1. AgCu2PS4 in Pmn21, no. 31, (010) face: DFT-r2SCAN surface energy 0.21 J/m²
2. ZnBe2Te3 in Cc, no. 9, (22-1) face: r2SCAN+rVV10 surface energy 0.68 J/m²
3. Zr3Co in Cmcm, no. 63, (021) face: DFT-r2SCAN surface energy 1.85 J/m²
4. Ca3Au4 in R-3, (10-10) surface: DFT-r2SCAN surface energy 0.78 J/m²
5. CdGa2Cl8 in Pc, no. 7, (011) face: r2SCAN+rVV10 surface energy 0.16 J/m²
6. HfCd7Sb16 in I222, no. 23, (001) face: r2SCAN+rVV10 surface energy 0.49 J/m²
7. ZrCoGa in P-62m, no. 189, (20-21) face: DFT-r2SCAN surface energy 2.00 J/m²
8. ScSbO3 in R3m, (11-20) surface: r2SCAN+rVV10 surface energy 1.30 J/m²
9. RbMo3Se3 in P63/m, no. 176, (21-30) face: DFT-r2SCAN surface energy 0.24 J/m²
10. PrCo2Ge2 in I4/mmm, no. 139, (105) face, no spin: DFT-r2SCAN surface energy 1.45 J/m²
11. Zr5NiSn3 in P63/mcm, (21-30) surface, no spin: DFT-r2SCAN surface energy 1.57 J/m²
12. BaMg9Ag2 in I41/amd, no. 141, (112) face: DFT-r2SCAN surface energy 0.83 J/m²
13. Y3In5 in Cmcm, no. 63, (112) face: DFT-r2SCAN surface energy 0.98 J/m²
14. V4Ga2N in I41/amd, no. 141, (116) face: r2SCAN+rVV10 surface energy 2.26 J/m²
15. Cu6TaNbTe8 in P-4m2, (001) surface: r2SCAN+rVV10 (remark: may be polar) surface energy 0.64 J/m²
16. RbYO2 in R-3m, (10-14) surface: r2SCAN+rVV10 surface energy 0.74 J/m²
17. MgSc2S4 thiospinel, (310) face: r2SCAN+rVV10 surface energy 0.92 J/m²
18. Tl9HoTe6 in I4/m, no. 87, (301) face: r2SCAN+rVV10 surface energy 0.37 J/m²
19. Zr2Co3Ge4 in Cmce, no. 64, (010) face: DFT-r2SCAN surface energy 1.66 J/m²
20. NaYS4 in P4/nbm, no. 125, (001) face: r2SCAN+rVV10 surface energy 0.54 J/m²
21. LiZrCu4 in F-43m, no. 216, (211) face: DFT-r2SCAN surface energy 1.62 J/m²
22. TaV3C in Pnma, no. 62, (102) face: DFT-PBEsol surface energy 3.09 J/m²
23. Zn3Cr3O8 in R-3m, no. 166, (01-12) face: r2SCAN+rVV10 surface energy 1.59 J/m²
24. Ti2V4O9 in P-3c1, no. 165, (01-12) face: DFT-r2SCAN surface energy 1.43 J/m²